r2SCAN gives Al₅GaAsP₅ (Pmm2) (remark: doubtful: it includes the strain energy of another functional's geometry) a mixing energy relative to GaAl₅As₆ and GaAl₅P₆ in the Pmm2 structure of 4.749 meV/atom.